Calculations on the (N_O + V_La) complex in hexagonal lanthana (charge +2, at a 4-fold site of O, C1 symmetry, local vibrational mode: the highest of 3, mainly a stretch of O-N) with PBEsol at r²SCAN's lattice (remark: its lab check passed, but had no case like this) yield a harmonic frequency of 1322 cm-1.

With r2SCAN meta-GGA, we obtain for an O atom (bonded to 3 Ga; 2.81 Å from the defect) at interstitial H (charge -1; as a hydroxyl; nearest metals Ga at 2.2 Å, Ga at 2.4 Å, In at 2.7 Å, In at 3.0 Å and Ga at 3.2 Å) in amorphous In-Ga oxide (In:Ga = 1:5) (remark: not checked against measurements; a learned potential made the glass; metals trap two of the electrons, and in HSE06 such forms are almost never as stable as charge +1; includes a lasting rearrangement of the glass; without the cell's charged background, about 0.2 eV higher per unit of positive charge; with the core hole its sign may differ) an O 1s binding energy shift without final-state effects, relative to the O average in the defect-free film of 0.10 eV and an O 1s binding energy shift in the initial-state approximation, relative to the same atom without the defect of 0.03 eV.

With r2SCAN meta-GGA, we obtain for intergranular boron diffusion along the Σ3(112)[1-10] symmetrical tilt boundary in fcc rhodium (remark: this method missed its lab check) an E_seg relative to the most stable bulk Rh site (negative = bound) of -1.08 eV.

Calculations on S on O's site next to Sn on Si's site in α-quartz SiO2 (P3221) (net spin 1 μB at charge +1 and 0 μB at charge 0) with DD-r²SCAN + one-dimensional multiphonon theory with HSE06 coupling (remark: depends on where the coupling is taken; such values missed their lab check badly, and real capture can be far faster) yield a hole-capture cross section of the 0 charge state at 300 K, direct multiphonon process of 3.9e-21 cm².